Calculated properties

compound  symmetry  case  method  remark  result
ZnInGaO4  R3m  La on In's site, ordered model, neutral, averaged over directions  r2SCAN + T-matrix and Boltzmann transport  this method missed its lab check; the real, disordered material conducts heat much less well  k_L (300 K, defect conc. 1e17 cm⁻³) 24.8 W/m·K; lattice thermal conductivity at room temperature for a defect concentration of 1 × 10¹⁸ cm⁻³ 24.7 W/m·K; lattice heat conductivity for 1 × 10¹⁹ defects per cubic centimeter at room temperature 24.3 W/m·K; lattice thermal conductivity κ_L (300 K, 1e20 defects/cm³) 22.0 W/m·K; k_L (300 K, defect conc. 1e21 cm⁻³) 15.0 W/m·K
an adatom of Cl on free-standing monolayer 1T-ZrS2  -  -  r2SCAN+rVV10 with spin–orbit coupling  such values missed their lab check  (+1/-1) transition level above the valence band 0.55 eV; (+1/-1) transition level below the conduction band 0.94 eV; vacuum-aligned ε(+1/-1) -6.20 eV
the gas-phase dissociation GaHCl → GaCl + H  -  -  PBE0-D3(BJ)//ωB97X-D3(BJ)  not checked against measurements  energy required to break the bond at T = 0 K 0.97 eV
the aqueous cleavage of the In-P bond of In(OH)2(H2O)-PH2 (a cluster model of InP) by acid hydrolysis with H3O⁺  -  3 further explicit waters, etchant at 1 mol/L, hydrolysis  r2SCAN-D4/SMD//B3LYP-D4  this method missed its lab check; the change with temperature is unreliable; the metal has fewer neighbors than in many solids, so may react far more easily than its film; the metal may hold too few waters; ωB97M-V's barriers on metals are below measured ones  base-10 logarithm of the per-bond Eyring rate in s⁻¹ at 80 °C and an etchant concentration of 1 mol L⁻¹ 0.2; base-10 logarithm of the per-bond Eyring rate in s⁻¹ at 160 °C and an etchant concentration of 1 mol L⁻¹ 2.5
reaction CH3* → CH2* + H* on Al-terminated RuAl(100) precovered with 7.4 CH3 per nm²  -  1.07 nm² cell  harmonic transition-state theory on rev-vdW-DF2  this method missed its lab check on clean surfaces' barriers; the layer rearranges into a higher form than its reference, and a lower one may exist  log10 of the forward rate constant in s⁻¹ at 200 °C -1.4; log10 of the forward rate constant in s⁻¹ at 300 °C 1.1; log10 of the forward rate constant in s⁻¹ at 400 °C 2.9
gaseous Al(N(CH3)2)2(hfac)  -  hfac: hexafluoroacetylacetonate  PBE0-D3(BJ)  -  Al-N coordination bond length, from central Al to ligand N 1.776 Å; Al-O coordination bond length, from central Al to ligand O 1.856 Å; central-atom Al partial charge, IAO scheme 1.28 e; q_Bader of the central Al 2.51 e
3C-SiC  F-43m  Ge migration by the interstitial mechanism, path: the lowest for long-range travel, charge +4  HSE06  not checked against measurements  E_mig 4.07 eV; migration volume (positive if pressure raises the barrier) 3.4 Å3; strain derivative of the migration barrier for biaxial strain in the (001) plane (tensile positive), minimum over orientations -228 meV/%; maximum ∂E_m/∂ε_biax over orientations, (001) plane, tensile strain positive 16 meV/%; lower limit over orientations of the slope of hopping barrier versus tensile strain, uniaxial loading along [110] -150 meV/%; highest change in migration barrier per unit tensile strain over all orientations, uniaxial stress along [110] 14 meV/%
clean (-111)-oriented monoclinic ZrO2 surface  -  Cl atom (in Cl2Hf; bonded to Hf, and to Zr of the surface) of the adsorbed product of the step HfCl3* → HfCl2* + Cl* (earlier: HfCl4 dissociates at its bond to Cl), coverage 0.75 per nm²  PBEsol ΔSCF on r2SCAN+rVV10 geometries  not checked against measurements; the product may have lower forms  Cl 2p3/2 BE shift (reference: Cl attached to Hf in HfCl4 vapor) -2.13 eV